DFT results

* HfPd₂Cu(100) surface in I4/mmm, 5.9 Å slab: HISS+SOC density of states within about 0.2 eV of the Fermi energy 0.667 states/eV per atom
* HfW₂TiO₈(100) surface in Imm2, 10.1 Å slab: r2SCAN density of states within about 0.2 eV of the Fermi energy 0.298 states/eV per atom
* VPt₂Pd in P4/mmm, Nᵢ⁰ defect, 32-site supercell: vdW-DF2 density of states within about 0.4 eV of the Fermi energy 1.048 states/eV per atom, electron spin polarization in an energy window around EF 49.36 %, net spin magnetic moment per cell 9.6 μB, max. atomic spin moment ms 1.237 μB
* Ta₄NbGe₃(100) surface in I4/mcm, 10.1 Å slab: optB88-vdW density of states within about 0.2 eV of the Fermi energy 0.796 states/eV per atom
* MnCu₃Te₄ in P4̄3m, v_Cu⁰ defect, 32-site supercell, all Δμ = 0 relative to the elemental phases: r2SCAN (remark: doubtful) formation energy E_f 1.06 eV
* NbMoN in P3m1, v_Nb⁰ defect, 27-site supercell, all Δμ = 0 relative to the elemental phases: PBEsol formation energy E_f 1.60 eV
* spinel ZnGa₂O₄, Re_Ga defect, Re doping level: 6.25%: r2SCAN (remark: doubtful) max. atomic spin moment ms 1.323 μB
* InNbO₃ in R3̄, sheet, 2 ML: mBEEF theoretical minimum direct band gap 1.370 eV
* CoZnSn in Ama2: r2SCAN+rVV10 (remark: doubtful: a missing or small moment may come from starting with too little spin, or none) ΔEf 0.05 eV atom⁻¹
* Nb₃MoCN₂(100) surface in Immm, 10.9 Å slab: HISS WF 3.27 eV
* TiIr₃(101̄1) surface in P6₃/mmc, 9.6 Å slab: HISS (remark: doubtful: it includes the strain energy of another functional's geometry) surface energy per unit area 3.33 J/m^2
* BaPdZn₂ in Cmcm, Ag_Pd defect, 1 of 8 replaced: r2SCAN energy of substitution 1.12 eV
* LuSc3H4O4Se4 in Cm: r2SCAN (remark: doubtful) directional harmonic mean hole mass ⟨1/mh*⟩⁻¹ 0.690 m₀
* Cr₃CN in Cmcm: r2SCAN ΔEf -0.16 eV atom⁻¹
* HfAuCu₄ in F4̄3m, Sc_Hf defect, 1 of 4 replaced: HISS density of states within about 0.4 eV of the Fermi energy 0.318 states/eV per atom
* IrCo3Ni2 in P3m1: HISS (remark: doubtful: the run may have ended in a false, metastable or unconverged electronic or spin state) max. atomic spin moment ms 2.217 μB
* LaCu2SnSb in P4/nmm, (110) surface, 4.4 Å film: PBEsol (remark: doubtful) density of states within about 0.2 eV of the Fermi energy 0.489 states/eV per atom
* HfSnS₂Te₂ in Imma: PBEsol density of states within about 0.4 eV of the Fermi energy 0.305 states/eV per atom
* AlAs: PBE0@PBE theoretical minimum direct band gap 3.459 eV; vs experiment: smallest direct gap = 3.1 eV (300 K, at Gamma)
* TaRu₂In(110) surface in Fm3̄m, 4.5 Å slab: BEEF-vdW surface energy per unit area 1.91 J/m^2
* Hg₄SrZn₃O₈ in R3̄m: HSE06 calculated density 8.340 g cm⁻³, mean nearest-neighbour distance 2.028 Å, a 6.781 Å, c 18.21 Å, mean bond length at the Zn site for 6-fold coordination 2.180 Å, mean bond length at the Sr site for 6-fold coordination 2.421 Å
* InGaZnO4 in R3m, B substituting for Zn, 1 in 4: PBEsol energy of substitution -0.37 eV
* Ti₂Ni₃Si₄(110) surface in Cmce, 7.0 Å slab: PBEsol WF 4.65 eV
* 3R-CuInO₂, Pd_Cu defect, 1 of 7 replaced: HSE06 (remark: doubtful: it includes the strain energy of another functional's geometry) energy of substitution 0.96 eV